Gd2H2I3Br in P3m1, #156 by r²SCAN+rVV10 => normalized first moment of the occupied I 5p projected density of states about the VBM -1.72 eV, occupation n_4p per Br atom 5.3, normalized first moment of the occupied Br 4p projected density of states about the VBM -2.63 eV
W3HfRb2O12 in R-3m, #166 by r²SCAN shifted to the HSE06 gap => RI (long-wavelength limit) 2.11, ε∞ 4.46, n(589 nm) 2.20, long-wavelength birefringence 0.044, Δn(589 nm) 0.044, Abbe no. 17
In5LiSe8 in P-42m, #111 by r²SCAN+rVV10 => ΔHf -0.77 eV per atom
Co2NdGe2 in I4/mmm, #139 by DFT (r2SCAN) => mean Nd Bader volume 19.0 Å^3, mean Co Bader volume 13.8 Å^3, mean Ge Bader volume 18.3 Å^3
TlAu2Rb3Sb2 in Pm, #6 by r²SCAN+rVV10 => occupation n_6p per Tl atom 1.4, occupation n_5s per Sb atom 1.7, normalized first moment of the occupied Sb 5s projected density of states about the VBM -8.96 eV, occupation n_5p per Sb atom 4.1, normalized first moment of the occupied Sb 5p projected density of states about the VBM -1.99 eV
Mn6O11F in C2 by hybrid DFT (HSE06) => computed E_gap 0.00 eV
Mg13Ir3 in R-3c by DFT (r2SCAN) (remark: metallic, and in good metals electrons carry most of the heat) => Pugh ratio (K/G) 2.27, longitudinal wave speed cL 4.66 km s⁻¹, S-wave velocity VS 2.46 km s⁻¹, average acoustic velocity 2.75 km s⁻¹, Debye temperature 304 K, minimum phonon thermal conductivity 0.74 W/m·K
Ru10Er10C19 in Cm, #8 by DFT (r2SCAN) => bulk modulus B 203 GPa
AuFe3N in Pm-3m, #221, Mössbauer hyperfine parameters of 197Au by DFT (r2SCAN) => ΔEQ(Au) 0.00 mm/s
PdRb3O2 in Pnnm, #58 by r²SCAN+rVV10 => closest Pd–O contact distance 1.94 Å, closest Rb–O contact distance 2.71 Å
Au2GeBi in R-3m, #166 by DFT (r2SCAN) => color coordinate L* 90, a* value 2, b* coordinate in CIELAB colour space -4, chroma (C*ab) 5
C14H28N2O8 in P-1 by r²SCAN+rVV10 => hole effective mass at 23° from [110] 3.1 m₀, hole mass 7° off the ab-plane normal 8.3 m₀